Simulation summary

Task: estimate the PBEsol result for Zr4GeC2As (P-6m2).
Answer: elastic constant C44 124.5 GPa, Poisson's ratio (Hill average) 0.247, longitudinal speed of sound in a polycrystal 6.505 km/s, transverse speed of sound in a polycrystal 3.769 km/s and elastic Debye temperature 493.4 K

Q: What does MACE-MPA-0 (machine-learned potential) give for BaPtAl3 (I4mm)?
A: The elastic constant C44 is 43.50 GPa, the Poisson's ratio (Hill average) is 0.284, the longitudinal speed of sound in a polycrystal is 4.226 km/s, the transverse speed of sound in a polycrystal is 2.321 km/s and the elastic Debye temperature is 273.7 K.

Q: What does MACE-MPA-0 (machine-learned potential) give for WMo₃N₄ (P-3m1)?
A: The elastic constant C44 is 202.8 GPa, the Poisson's ratio (Hill average) is 0.287, the longitudinal speed of sound in a polycrystal is 8.127 km/s, the transverse speed of sound in a polycrystal is 4.440 km/s and the elastic Debye temperature is 685.8 K.

Q: What does PBEsol give for LaRuBiO₆ (P312)?
A: The elastic constant C44 is 54.08 GPa, the largest spin moment on one atom is 1.248 μB, the Poisson's ratio (Hill average) is 0.331, the longitudinal speed of sound in a polycrystal is 5.195 km/s, the transverse speed of sound in a polycrystal is 2.610 km/s and the elastic Debye temperature is 357.3 K.

Task: estimate the PET-MAD-S 1.6 (machine-learned potential) result for MoGaN2 (P3m1).
Answer: elastic constant C44 75.57 GPa, Poisson's ratio (Hill average) 0.309, longitudinal speed of sound in a polycrystal 7.127 km/s, transverse speed of sound in a polycrystal 3.749 km/s and elastic Debye temperature 552.1 K

Task: estimate the MACE-MPA-0 (machine-learned potential) result for TiNb₄AlC₂ (P-6m2).
Answer: elastic constant C44 46.94 GPa, Poisson's ratio (Hill average) 0.362, longitudinal speed of sound in a polycrystal 6.200 km/s, transverse speed of sound in a polycrystal 2.880 km/s and elastic Debye temperature 391.7 K

Task: estimate the PET-OMAD-S (machine-learned potential) result for Mg₄HgS₂Se₃ (R3m).
Answer: elastic constant C44 12.76 GPa, Poisson's ratio (Hill average) 0.373, longitudinal speed of sound in a polycrystal 4.169 km/s, transverse speed of sound in a polycrystal 1.874 km/s and elastic Debye temperature 214.7 K

Q: What does PET-OMat-S (machine-learned potential) give for V2SiMoC4 (P3m1)?
A: The elastic constant C44 is 29.69 GPa, the Poisson's ratio (Hill average) is 0.378, the longitudinal speed of sound in a polycrystal is 7.472 km/s, the transverse speed of sound in a polycrystal is 3.311 km/s and the elastic Debye temperature is 491.2 K.

Q: What does PET-OMat-S (machine-learned potential) give for MgHgSn2As4 (I-4)?
A: The elastic constant C44 is 28.84 GPa, the Poisson's ratio (Hill average) is 0.294, the longitudinal speed of sound in a polycrystal is 3.671 km/s, the transverse speed of sound in a polycrystal is 1.981 km/s and the elastic Debye temperature is 213.8 K.

Q: What does PBEsol give for MgScIrSn (F-43m)?
A: The elastic constant C44 is 91.98 GPa and the Poisson's ratio (Hill average) is 0.363.

Q: What does PET-OMat-S (machine-learned potential) give for Zr₂TaRh (P4/mmm)?
A: The elastic constant C44 is 60.96 GPa, the Poisson's ratio (Hill average) is 0.391, the longitudinal speed of sound in a polycrystal is 4.341 km/s, the transverse speed of sound in a polycrystal is 1.840 km/s and the elastic Debye temperature is 231.5 K.

Task: estimate the PET-OMat-S (machine-learned potential) result for InAl₂P₂Bi (I-4m2).
Answer: elastic constant C44 40.02 GPa, Poisson's ratio (Hill average) 0.267, longitudinal speed of sound in a polycrystal 4.603 km/s, transverse speed of sound in a polycrystal 2.595 km/s and elastic Debye temperature 288.6 K

Task: estimate the PET-OMat-S (machine-learned potential) result for MgWRu2 (P4/mmm).
Answer: elastic constant C44 88.17 GPa, Poisson's ratio (Hill average) 0.258, longitudinal speed of sound in a polycrystal 5.179 km/s, transverse speed of sound in a polycrystal 2.960 km/s and elastic Debye temperature 395.3 K

Q: What does MACE-MPA-0+D3(BJ) (machine-learned potential) give for CaZn₂TeO₆ (R3)?
A: The elastic constant C44 is 48.17 GPa, the Poisson's ratio (Hill average) is 0.331, the longitudinal speed of sound in a polycrystal is 5.968 km/s, the transverse speed of sound in a polycrystal is 3.000 km/s and the elastic Debye temperature is 437.9 K.

Q: What does PBEsol give for RbFeF6 (R-3m)?
A: The elastic constant C44 is 4.03 GPa, the largest spin moment on one atom is 2.239 μB, the Poisson's ratio (Hill average) is 0.313, the longitudinal speed of sound in a polycrystal is 2.617 km/s, the transverse speed of sound in a polycrystal is 1.366 km/s and the elastic Debye temperature is 182.2 K.

Q: What does PET-OMat-S (machine-learned potential) give for CaSc₂Rh₃ (P4/mmm)?
A: The elastic constant C44 is 41.54 GPa, the Poisson's ratio (Hill average) is 0.301, the longitudinal speed of sound in a polycrystal is 4.896 km/s, the transverse speed of sound in a polycrystal is 2.611 km/s and the elastic Debye temperature is 331.9 K.

Task: estimate the MACE-MPA-0 (machine-learned potential) result for MgPtO₃ (R3c).
Answer: elastic constant C44 89.09 GPa, Poisson's ratio (Hill average) 0.318, longitudinal speed of sound in a polycrystal 5.761 km/s, transverse speed of sound in a polycrystal 2.974 km/s and elastic Debye temperature 448.2 K

Q: What does MACE-MPA-0 (machine-learned potential) give for Ca₄MgAg (P4/mmm)?
A: The elastic constant C44 is 17.65 GPa, the Poisson's ratio (Hill average) is 0.254, the longitudinal speed of sound in a polycrystal is 4.007 km/s, the transverse speed of sound in a polycrystal is 2.301 km/s and the elastic Debye temperature is 236.8 K.

Q: What does PBEsol give for Al2Ni3As (R-3m)?
A: The elastic constant C44 is 51.21 GPa, the Drude plasma energy (mean over directions) is 4.509 eV, the Drude plasma energy (in the basal plane) is 3.815 eV, the Drude plasma energy (along c) is 5.647 eV, the resistivity times mean free path, ρλ (mean over directions) is 13.38 10⁻¹⁶ Ω m² and the resistivity times mean free path, ρλ (in the basal plane) is 16.00 10⁻¹⁶ Ω m².

Task: estimate the PET-OMat-S (machine-learned potential) result for CaAg2SnSe4 (I-4).
Answer: elastic constant C44 11.41 GPa, Poisson's ratio (Hill average) 0.392, longitudinal speed of sound in a polycrystal 3.268 km/s, transverse speed of sound in a polycrystal 1.378 km/s and elastic Debye temperature 148.7 K

Q: What does PET-MAD-S 1.6 (machine-learned potential) give for RbSnSb (R3m)?
A: The elastic constant C44 is 16.88 GPa, the Poisson's ratio (Hill average) is 0.220, the longitudinal speed of sound in a polycrystal is 3.128 km/s, the transverse speed of sound in a polycrystal is 1.874 km/s and the elastic Debye temperature is 182.0 K.

Q: What does PBEsol give for LaSrMgIn (F-43m)?
A: The elastic constant C44 is 33.76 GPa, the Drude plasma energy (mean over directions) is 2.346 eV, the resistivity times mean free path, ρλ (mean over directions) is 35.47 10⁻¹⁶ Ω m², the Poisson's ratio (Hill average) is 0.252, the longitudinal speed of sound in a polycrystal is 3.626 km/s and the transverse speed of sound in a polycrystal is 2.089 km/s.

Q: What does r2SCAN give for Sr₂AuP (Fm-3m)?
A: The elastic constant C44 is 20.81 GPa, the Poisson's ratio (Hill average) is 0.254, the longitudinal speed of sound in a polycrystal is 3.735 km/s, the transverse speed of sound in a polycrystal is 2.145 km/s and the elastic Debye temperature is 237.7 K.

Task: estimate the MACE-MPA-0 (machine-learned potential) result for BaIrGeO6 (P312) (remark: not the ground state).
Answer: elastic constant C44 30.62 GPa, Poisson's ratio (Hill average) 0.341, longitudinal speed of sound in a polycrystal 4.600 km/s, transverse speed of sound in a polycrystal 2.261 km/s and elastic Debye temperature 304.8 K